With LDA (VWN), we obtain for the (0001) surface of Rh3In4 [R-3m] (7.2 Å film) (remark: doubtful: it includes the strain energy of another functional's geometry) a specific surface energy of 1.22 J/m².
Calculations on the (1 1 0) surface plane of tungsten oxide WO2 [Fm-3m] (t_film = 13.8 Å) with vdW-DF3-opt2 (remark: doubtful: it includes the strain energy of another functional's geometry) yield a specific surface energy of 1.08 J/m².
With DFT-PBEsol, we obtain for the (0 1 0) surface plane of beryllium copper gallium selenide BeCuGaSe3 [Cm] (t_film = 3.8 Å) a specific surface energy of 0.38 J/m².
With r²SCAN+rVV10, we obtain for the (1 0 0) surface plane of calcium nickel ruthenium germanide CaNiRuGe2 [I-4m2] (t_film = 4.0 Å) a specific surface energy of 1.69 J/m².